Simulation summary

orthorhombic ScPdAgZn [No. 44]; PET-OMat-S (machine-learned potential); V/N: 17.1 Å3/atom
monoclinic LuScAu2O6 [No. 10], (100) biaxial strain, ε = +3%; r2SCAN+SOC; V/N: 14.0 Å3/atom
tetragonal MgHgSn2P4 [No. 82]; PET-OMAD-S (machine-learned potential); V/N: 24.8 Å3/atom
monoclinic In2GaAlSb3P [No. 8]; rMS-RPBEl; V/N: 30.2 Å3/atom